Computed values

PBE+D3(BJ) gives CuSe [P4/nmm] (-1.5% strain applied along the [100] axis) a lowest q = 0 optical phonon frequency ν_opt (minus sign if imaginary) of 113.7 1/cm.

PET-MAD-S 1.6 (machine-learned potential) gives HfSiO₄ [F4̄3m] a lowest q = 0 optical phonon frequency ν_opt (minus sign if imaginary) of -35.39 1/cm.

GGA-PBE gives BaTe3 [P-421m] a lowest q = 0 optical phonon frequency ν_opt (minus sign if imaginary) of 28.66 1/cm.

GGA-PBEsol predicts that CsNbF6 [R-3] has a lowest q = 0 optical phonon frequency ν_opt (minus sign if imaginary) of 37.28 1/cm, an ε∞ (isotropic average) of 2.229, a zero-frequency electronic refractive index (directional average) of 1.493 and a birefringence Δn (ne − no) of 0.022.

PBE+D3(BJ) predicts that MoSSe [P6̄m2] ((0001) biaxial strain, ε = +0.8%) has a lowest q = 0 optical phonon frequency ν_opt (minus sign if imaginary) of 31.88 1/cm.

PET-MAD-S 1.6+D3(BJ) (machine-learned potential) gives Ca₂SnO₄ [Pbam] (-0.5% strain applied along the [001] axis) a lowest q = 0 optical phonon frequency ν_opt (minus sign if imaginary) of 106.7 1/cm.

optB88-vdW gives TiAsCl [P3m1] ((0001) biaxial strain, ε = +1%) a lowest q = 0 optical phonon frequency ν_opt (minus sign if imaginary) of 121.1 1/cm.

MACE-MPA-0 (machine-learned potential) gives Mn2Rh3Ni3 [P-4m2] a lowest q = 0 optical phonon frequency ν_opt (minus sign if imaginary) of 120.9 1/cm.

GFN1-xTB (tight binding) gives 3R-MoS₂ [R3m] (sheared by +2.25% between the [0001] and [112̄0] axes) (remark: doubtful: it relaxed to a cell whose proportions differ from the given one's by over 8%) a lowest q = 0 optical phonon frequency ν_opt (minus sign if imaginary) of 239.6 1/cm.

PET-MAD-S 1.6 (machine-learned potential) predicts that HfN [P6₃/mmc] has a lowest q = 0 optical phonon frequency ν_opt (minus sign if imaginary) of 132.4 1/cm.

vdW-DF-cx predicts that Cu₂CN₂ [I4/mmm] ((100) biaxial strain, ε = -2.25%) has a lowest q = 0 optical phonon frequency ν_opt (minus sign if imaginary) of 67.37 1/cm.

MACE-MPA-0 (machine-learned potential) gives RbMg₂AsSe [I4̄m2] a lowest q = 0 optical phonon frequency ν_opt (minus sign if imaginary) of 39.80 1/cm.

PET-OMat-S (machine-learned potential) gives CoFeN2 [P-4m2] (+2.4% biaxial strain in the (001) plane, other dimensions held) a lowest q = 0 optical phonon frequency ν_opt (minus sign if imaginary) of 142.5 1/cm.

PET-OMat-S (machine-learned potential) gives Sn₂PbSi [R3m] a lowest q = 0 optical phonon frequency ν_opt (minus sign if imaginary) of 27.44 1/cm.

MACE-MPA-0 (machine-learned potential) predicts that stannite-type Cu₂HgSiTe₄ ((001) biaxial strain, ε = -1.2%) has a lowest q = 0 optical phonon frequency ν_opt (minus sign if imaginary) of 38.75 1/cm.

PET-MAD-S 1.6 (machine-learned potential) predicts that PbZn₄S₅ [I4̄m2] has a lowest q = 0 optical phonon frequency ν_opt (minus sign if imaginary) of -32.86 1/cm.